Simulation summary

* SnGe4C in Cm: DFT (PBEsol) calculated bandgap energy 0.00 eV
* Cu2Pt2IrCo in C2/m, periodic 1/1 multilayer: MACE-MPA-0 (machine-learned potential) ΔE_f -0.01 eV atom⁻¹
* BiYO3 in P-3m1, periodic 2/2 multilayer: G0W0+BSE refractive index at 589 nm including excitonic effects 2.472
* CdZnY6N2 in Pmma, periodic 2/2 multilayer: r²SCAN-L calculated bandgap energy 0.00 eV
* VWB4 in Pmma, 2 + 2 superlattice: r2SCAN meta-GGA crystal density 9.290 g/cm3, mean NN distance 1.930 Å, a-axis length 3.027 Å, b lattice parameter 3.130 Å, cell length c 10.49 Å, mean separation ⟨d⟩ between vanadium and its 12 closest neighbors 2.331 Å
* Al2GaInSb4 in P222: DFT (PBEsol) mean atomic volume 23.9 Å³/atom
* Sn2AuAgPd4 in P4/mmm, periodic 1/1 multilayer: HSE06 hybrid DFT calculated bandgap energy 0.00 eV
* FeMoV3Ti3 in R3, periodic 1/1 multilayer: r2SCAN meta-GGA electronic density of states near the Fermi level (within about 0.4 eV) 1.103 states/eV per atom
* Pd5Ta in C2/m: r2SCAN meta-GGA mean separation ⟨d⟩ between palladium and its 12 closest neighbors 2.780 Å
* Y3ZrIr4 in P4/mmm: r2SCAN meta-GGA electronic density of states near the Fermi level (within about 0.4 eV) 0.425 states/eV per atom
* RhMo3 in Pm-3n: DFT (PBEsol) electronic density of states near the Fermi level (within about 0.4 eV) 1.157 states/eV per atom, G_VRH 107.1 GPa, E_Hill 285.5 GPa, single-crystal elastic constant C11 516.5 GPa, single-crystal elastic constant C12 169.9 GPa, single-crystal elastic constant C44 76.75 GPa
* SnNi2Te2, atomically thin sheet, bilayer, parallel stacking, Te over Te: TM calculated bandgap energy 0.00 eV
* CdCN2 in R-3m: MS-PBEl (remark: doubtful) effective mass of electrons 0.72 m0
* Sn2In2AuSb in P2/c, periodic 2/2 multilayer: HSE06 hybrid DFT electronic density of states near the Fermi level (within about 0.4 eV) 0.375 states/eV per atom
* Cu2HgSbSe2S2 in Fmm2, periodic 1/1 multilayer: MN12-L (remark: doubtful: the average over energy may be far from the value at the Fermi level itself, and can even change the other way) electronic density of states near the Fermi level (within about 0.4 eV) 0.310 states/eV per atom
* Cd2Hg2SeTe3 in P3m1, 2 + 2 superlattice: Stillinger-Weber (force field) incompressibility 45 GPa
* HgSnSe2, atomically thin sheet: EV93 (remark: doubtful) ionization potential 4.32 eV
* GdYRu2Pd2 in Imm2, 1 + 1 superlattice: PET-OMat-S (machine-learned potential) θ_D from the mean sound velocity 289.4 K
* Ti4ZnRh in P4/mmm, 1 + 1 superlattice: r2SCAN meta-GGA crystal density 6.352 g/cm3, mean NN distance 2.709 Å, a-axis length 3.053 Å, cell length c 10.09 Å, mean separation ⟨d⟩ between rhodium and its 8 closest neighbors 2.682 Å, mean separation ⟨d⟩ between zinc and its 8 closest neighbors 2.737 Å
* WReTe4 in P-6m2, periodic 1/1 multilayer: TASK net magnetic moment μ 0.16 μ_B/atom
* Fe3Pd2Pt2Ni in I4mm, 1 + 1 superlattice: DFT (PBEsol) crystal density 13.07 g/cm3, mean NN distance 2.629 Å, a-axis length 3.790 Å, cell length c 14.68 Å, mean separation ⟨d⟩ between palladium and its 12 closest neighbors 2.650 Å, mean separation ⟨d⟩ between platinum and its 12 closest neighbors 2.653 Å
* TiZrSe2S2 in Cm, periodic 1/1 multilayer: DFT-LDA calculated bandgap energy 0.00 eV
* Al3Rh2Ir in P4/mmm: PBEsol+DMFT calculated bandgap energy 0.00 eV
* AgHf2N in P6_3/mmc: LDA+SOC calculated bandgap energy 0.00 eV
* Sn2Co4CuMn in P4/mmm, periodic 1/1 multilayer: HSE03 (remark: doubtful: it relaxed to a cell whose proportions differ from the given one's by over 8%) calculated bandgap energy 0.00 eV
* zircon dysprosium orthovanadate: HSE06 hybrid DFT maximum spin magnetic moment on a single atom 4.944 μB; vs experiment: ordered moment 9 μB (for Dy, 1.85 K)
* TiAu2 in Cmcm: PBEsol+DMFT max. long-lived d moment (PM state) 0.473 μB, largest equal-time local magnetic moment of any d shell 1.703 μB, m*/m_band 1.376
* Mo6AlPt in Pm-3, 1 + 1 superlattice: EAM (force field) mean atomic volume 16.2 Å³/atom
* VZn2Se2S2 in P-4, periodic 2/2 multilayer: SevenNet-l3i5 (machine-learned potential) mean atomic volume 23.2 Å³/atom
* Bi2HgAgSr2 in P3m1, periodic 1/1 multilayer: optB88-vdW (remark: doubtful: it includes the strain energy of another functional's geometry) ΔE_f -0.60 eV atom⁻¹
* NiCoWMo in P4/mmm, periodic 2/2 multilayer: DFT-LDA electronic density of states near the Fermi level (within about 0.4 eV) 0.880 states/eV per atom, maximum spin magnetic moment on a single atom 0.000 μB
* VMoWSi3C6 in P3m1, 1 + 1 superlattice: PET-MAD-S 1.6 (machine-learned potential) incompressibility 217 GPa